At the G₀W₀@r2SCAN + r2SCAN relaxation energies level, La on Ge's site in rutile GeO2 (P42/mnm) (remark: less sure for a partly filled d or f shell; the host's gap may be too narrow; not converged with the cell's size; not checked against measurements) shows a transition level above valence band (0/-1) of 0.84 eV. According to PBE0-D3(BJ)/SMD//B3LYP-D4 with 12 explicit outer waters, the aqueous equilibrium [VOF(H2O)4]⁺ ⇌ [VOF(OH)(H2O)3] + H⁺ (remark: the same calculation in ωB97M-V/SMD missed its lab check; the method's mean absolute error on like measurements is 2.2 log units; a structure keeps a stray imaginary mode) has a pKa at 25 °C of 5.1. According to HSE06-D3(BJ)//r2SCAN+rVV10 with a ωB97M-V cluster correction, the reaction SnCl3* + H* → SnCl2* + HCl(g) (elimination from an adsorbed fragment; the group's Cl leaves with the other site's H) at the two atoms of one dimer (Ge-SnCl3 and Ge-H) on hydrogen-passivated (2×1) reconstruction of the germanium (001) surface, outside the reaction site (2.56 nm² slab cell) (remark: not checked against measurements; the path's product lies well above the lowest; the surface rearranged as it relaxed) has a reaction energy (to the separated products) of 2.25 eV, a reaction energy (to the adsorbed products, before desorption) of 2.01 eV and a desorption energy of the gaseous product of 0.23 eV. According to G0W0@ωB97X-D3(BJ)//ωB97X-D3(BJ), gaseous MoCl5(hmds) (name: (bis(trimethylsilyl)amido)pentachloromolybdenum) (remark: not checked against measurements) has a binding energy of occupied level 25 (counted from the highest, with levels of like energy grouped) of 23.9 eV, a binding energy of occupied level 26 (counted from the highest, with levels of like energy grouped) of 24.2 eV, a binding energy of occupied level 27 (counted from the highest, with levels of like energy grouped) of 24.6 eV and a binding energy of occupied level 28 (counted from the highest, with levels of like energy grouped) of 25.7 eV. At the LAK ΔSCF on r2SCAN geometries level, a Ga atom (neighbours O at 1.81, 1.82 and 1.86 Å; H at 1.67 Å; nearest metal Zn at 2.85 Å; 1.67 Å from the defect) at an O vacancy holding one H (charge +1; as H on metal; the missing O was bonded to 2 Ga and 1 Zn; nearest metals Ga at 1.8 Å, Ga at 1.9 Å, Zn at 2.2 Å, Ga at 2.9 Å and Zn at 3.4 Å) in amorphous In-Ga-Zn oxide (In:Ga:Zn = 1:3:2) (remark: not checked against measurements; a learned potential made the glass; without the cell's charged background, about 0.2 eV higher per unit of positive charge) shows a core-level Ga 2p binding-energy shift (relative to its element's mean in the defect-free film) of 0.58 eV. At the HISS level, interstitial H near the interface of HfO2 on In-terminated InAs(001) (4.7 Å into the amorphous HfO2 from interface 2, the lower cation-terminated (001) face of InAs against HfO2, bonded to 1 O at charge +1, bonded to 2 Hf at charge -1, Fermi level at the VBM of InAs, against H2 molecules) (remark: one site in one model; not checked against measurements) shows a formation energy (charge +1) of -0.69 eV, a formation energy (charge 0) of 2.38 eV and a formation energy (charge -1) of 2.00 eV. According to rev-vdW-DF2, Cp adsorbed on Si/Ti-terminated Ti5Si3(0001) (remark: the program warned about an electronic state) has a shortest bond from adsorbate C to surface Ti of 2.33 Å and a longest C-C bond length within the adsorbate of 1.44 Å. According to HISS, interstitial tungsten (Wᵢ) in AsGa (spin state with total moment 1 μB for defect charge +1 and 0 μB for defect charge 0) has a mass-weighted displacement ΔQ between the charge states (+1/0) of 2.84 amu^½ Å and a largest displacement of an atom between the charge states (+1/0) of 0.15 Å. According to ωB97M-V without VV10//ωB97X-D3(BJ), gaseous Se(NHMe)(NEtMe) (name: (ethylmethylamido)(methylamido)selenium) (remark: not checked against measurements) has a mean static electronic polarizability of 14.5 Å³. According to HSE06+D3(BJ), O_i near the a-Al₂O₃/1L-MoS₂ interface (0.4 Å into the monolayer MoS2 from interface 1, bonded to 1 S at charge 0, bonded to 2 Al + 1 H at charge -2) (remark: one site in one model; one charge is only metastable; includes a wider rearrangement of the stack; the defect moves or rebonds away from this site; not converged with the cell's size; its depth differs with its charge; this method missed its lab check) has a transition level above valence band of amorphous Al2O3 (0/-2) of 2.87 eV and a transition level below conduction band of amorphous Al2O3 (0/-2) of 2.57 eV. At the PBEsol on HSE06 geometries level, a complex of interstitial lithium and hafnium-site tin (Liᵢ–Sn_Hf) in baddeleyite-type HfO₂ (charge 0, spin 1/2, about C1 symmetry, nucleus: Sn with 6 O at 2.05 to 2.45 Å and 1 Li at 2.40 Å, part of the defect and with the most spin) (remark: this charge is never the stable one) shows a net spin on the atom (in its Voronoi cell) of 0.343 electrons. At the HSE06+D3(BJ) level, S_O near the amorphous HfO₂/WS₂ monolayer heterointerface (at a depth of 1.3 Å in amorphous HfO₂ from interface 1, 3-fold coordinated by Hf) (remark: one site in one model; a metastable level; includes a wider rearrangement of the stack; this method missed its lab check; includes rebonding) shows a mass-weighted displacement ΔQ between the charge states (+2/+1) of 13.6 amu^½ Å. According to hybrid DFT (HSE06), a Ga dangling bond with As, As, O back bonds plus an extra S, near the interface of Al₂O₃ and cation-terminated In₀.₅Ga₀.₅As(001) (0.4 Å into In₀.₅Ga₀.₅As from interface 1 (cation-terminated top (001) face of In₀.₅Ga₀.₅As, in contact with Al₂O₃)) (remark: one site in one model; the passivant also bonds to other atoms; this method missed its lab check) has an isotropic S-33 hyperfine coupling of the atom with the most spin (charge state 0) of 46.0 MHz. At the HSE06 on r2SCAN+rVV10 geometries level, polar orthorhombic HfO₂ (space group 29) with cation-site Gd at 6.25% and compensating O vacancies on 1.56% of the O sublattice (+1% biaxial strain relative to the polar phase's (001) plane, lowest-energy orientation for this phase, one Hf₃₀Gd₂O₆₃ SQS cell) (remark: not checked against measurements) shows an energy relative to the polar Pca21 film of -2.7 meV per formula unit. At the r2SCAN+rVV10 level, Ga_1 on Cu(110) (remark: this method missed its lab check on barriers) shows a hopping diffusion barrier in the easiest direction of 0.261 eV, a hopping diffusion barrier in the second easiest direction of 0.899 eV and a barrier for exchange with a surface atom of 0.307 eV. According to LAK on r2SCAN geometries, a Zn atom (bonded to 5 O; 3.86 Å from the defect) at interstitial H (charge -1; as a hydroxyl; nearest metals Zn at 2.4 Å, Zn at 2.5 Å, Zn at 2.5 Å, Zn at 2.8 Å and Zn at 3.1 Å) in non-crystalline Ga-Zn oxide of metal composition Ga:Zn = 1:5 (remark: such values missed their lab check; a learned potential made the glass; it may ionize in a larger cell; metals trap two of the electrons, and in HSE06 such forms are almost never as stable as charge +1) has a quadrupole coupling C_Q of ⁶⁷Zn of -25.4 MHz.